Calculated properties

Pm-3m ErMg(100) on Ia-3d Y3Al5O12(100)
functional: r²SCAN+rVV10
remark: this method failed a lab check: work of separation
work of separation: 2.18 J/m2

P3121 BaZnO2(0001) on Fd-3m ZnGa2O4(111)
functional: r²SCAN+rVV10
work of separation: 2.62 J/m2
minimum distance across the interface d_min: 1.82 angstrom
interface dipole potential step ΔV: 0.635 eV

tetragonal CuAl₂(110)/hexagonal WC(112̄0) interface, coincidence cell 2
functional: r²SCAN+rVV10
work of separation: 3.63 J/m2
minimum distance across the interface d_min: 2.09 angstrom
contact potential Vc: -0.265 eV

loellingite FeAs₂(010)/orthorhombic MgTe₂O₅(110) interface
functional: r²SCAN+rVV10
work of separation: 0.812 J/m2
minimum distance across the interface d_min: 1.80 angstrom
interface dipole potential step ΔV: -0.631 eV

cubic BAs(100)/NaCl-type LuN(100) interface
functional: r²SCAN+rVV10
work of separation: 2.09 J/m2
minimum distance across the interface d_min: 1.47 angstrom
interface dipole potential step ΔV: 1.95 eV

α-Al(100)/β-W(100) interface
functional: r²SCAN+rVV10
work of separation: 4.44 J/m2
minimum distance across the interface d_min: 2.46 angstrom
contact potential Vc: -0.124 eV

Fm-3m NaBr(100) on F-43m AlSb(100), fit 2
functional: r²SCAN+rVV10
work of separation: 0.249 J/m2
minimum distance across the interface d_min: 2.53 angstrom
interface dipole potential step ΔV: -0.911 eV

R-3 CaSnO3(0001) on I4/mmm K2HgO2(001)
functional: r²SCAN+rVV10
work of separation: 0.969 J/m2
minimum distance across the interface d_min: 2.28 angstrom
interface dipole potential step ΔV: 0.399 eV

fcc Pd(110)/orthorhombic BaSiN₂(010) interface
functional: r²SCAN+rVV10
remark: this method failed a lab check: work of separation
work of separation: 1.43 J/m2

rhombohedral MoS₂(0001)/tetragonal AgInSe₂(103) interface
functional: r²SCAN+rVV10
work of separation: 0.235 J/m2
minimum distance across the interface d_min: 3.16 angstrom
interface dipole potential step ΔV: -0.0253 eV

bcc Na(110)/cubic Nb₃Pt(110) interface
functional: r²SCAN+rVV10
work of separation: 1.76 J/m2
minimum distance across the interface d_min: 2.93 angstrom
contact potential Vc: -1.95 eV

P63/mmc Mg(0001) on P-3m1 MgO2H2(0001)
functional: r²SCAN+rVV10
remark: this method failed a lab check: work of separation
work of separation: 0.251 J/m2

cubic GaAs(110)/tetragonal ZnSiAs₂(110) interface
functional: r²SCAN+rVV10
work of separation: 1.73 J/m2
minimum distance across the interface d_min: 2.38 angstrom
interface dipole potential step ΔV: -0.0738 eV

rutile RuO₂(101)/hexagonal V₂AlC(0001) interface
functional: r²SCAN+rVV10
work of separation: 5.14 J/m2
minimum distance across the interface d_min: 1.77 angstrom
contact potential Vc: 0.425 eV

orthorhombic TiGe₂(010)/cubic ZrB₁₂(111) interface
functional: r²SCAN+rVV10
work of separation: 3.60 J/m2
minimum distance across the interface d_min: 2.17 angstrom
contact potential Vc: -1.46 eV

orthorhombic CaTi₂O₄(001)/orthorhombic TiSi(110) interface
functional: r²SCAN+rVV10
work of separation: 1.90 J/m2
minimum distance across the interface d_min: 1.97 angstrom
contact potential Vc: -1.47 eV

TaN-terminated TaN(112̄1) (ε-TaN type)–Ru(0001) interface
functional: r²SCAN+rVV10
work of separation: 3.82 J/m2
work of adhesion (capped at twice the metal surface energy): 3.82 J/m2
Young's contact angle: 79.8 °
metal–substrate distance: 2.02 angstrom

tetragonal BiOBr(001)/trigonal BaSb₂O₆(101̄2) interface
functional: r²SCAN+rVV10
work of separation: 0.319 J/m2
minimum distance across the interface d_min: 3.09 angstrom
interface dipole potential step ΔV: -0.429 eV

monoclinic Ca₃V₂O₈(100)/monoclinic AlNbO₄(201̄) interface
functional: r²SCAN+rVV10
work of separation: 1.48 J/m2
minimum distance across the interface d_min: 1.98 angstrom
interface dipole potential step ΔV: 0.729 eV

Pnma TiSi(210) on Im-3m Mo(100)
functional: r²SCAN+rVV10
work of separation: 3.99 J/m2
minimum distance across the interface d_min: 2.38 angstrom
contact potential Vc: 0.445 eV

P63/mmc Mg(10-10) on P-421c Pd4Se(001)
functional: r²SCAN+rVV10
work of separation: 3.35 J/m2
minimum distance across the interface d_min: 2.44 angstrom
contact potential Vc: -1.17 eV

Fm-3m TiN(100) on R-3m CuCrO2(01-12), fit 2
functional: r²SCAN+rVV10
remark: this method failed a lab check: work of separation
work of separation: 2.18 J/m2

P63mc ZnO(11-20) on P63mc GaN(11-20), fit 2
functional: r²SCAN+rVV10
work of separation: 3.53 J/m2
minimum distance across the interface d_min: 1.93 angstrom
interface dipole potential step ΔV: -0.182 eV

V(110) on TiAl-ended Ti3AlN(111) (antiperovskite structure)
functional: r²SCAN+rVV10
work of separation: 5.02 J/m2
work of adhesion (capped at twice the metal surface energy): 5.02 J/m2
Young's contact angle: 44.1 °
metal–substrate distance: 2.19 angstrom

antifluorite-type Li₂O(111)–Sn(100) interface
functional: r²SCAN+rVV10
remark: this method failed a lab check: a work of adhesion's change between two substrates
work of separation: 0.410 J/m2
work of adhesion (capped at twice the metal surface energy): 0.406 J/m2
Young's contact angle: 108 °

Im-3m Na(100) on P63/mmc PtSn(10-10)
functional: r²SCAN+rVV10
work of separation: 1.38 J/m2
minimum distance across the interface d_min: 2.90 angstrom
contact potential Vc: -1.89 eV

orthorhombic Ba₂ZnAs₂(010)/cubic BP(110) interface
functional: r²SCAN+rVV10
work of separation: 0.702 J/m2
minimum distance across the interface d_min: 3.25 angstrom
interface dipole potential step ΔV: -2.23 eV

M-LiTa₃O₈(010)/rhombohedral B(011̄2) interface
functional: r²SCAN+rVV10
work of separation: 2.29 J/m2
minimum distance across the interface d_min: 1.43 angstrom
interface dipole potential step ΔV: 0.243 eV

hexagonal LiO(0001)/corundum-type Mg₄Nb₂O₉(0001) interface
functional: r²SCAN+rVV10
work of separation: 1.64 J/m2
minimum distance across the interface d_min: 2.02 angstrom
interface dipole potential step ΔV: -1.21 eV

hexagonal LaBr₃(101̄0)/tetragonal AlInAs₂(100) [zincblende (110)] interface
functional: r²SCAN+rVV10
work of separation: 0.255 J/m2
minimum distance across the interface d_min: 2.55 angstrom
interface dipole potential step ΔV: -0.455 eV

monoclinic Y₂SiO₅(101̄)/cubic Ge(111) interface
functional: r²SCAN+rVV10
work of separation: 1.06 J/m2
minimum distance across the interface d_min: 1.90 angstrom
interface dipole potential step ΔV: -1.00 eV

I-42m Zr3GeO8(001) on I4/mmm CaO2(001)
functional: r²SCAN+rVV10
work of separation: 0.768 J/m2
minimum distance across the interface d_min: 2.16 angstrom
interface dipole potential step ΔV: 0.441 eV